* TaMnIrNi in Pmmm, orthorhombic: DFT-LDA density of states within about 0.2 eV of the Fermi level 0.791 states/eV per atom, mean Fermi velocity 3.477 10⁵ m/s, spin polarisation near the Fermi level 7.17 %, largest spin moment on one atom 1.311 μB
* CoCu3Al6 in P3m1, trigonal: DFT (PBEsol) volume 14.2 Å³ per atom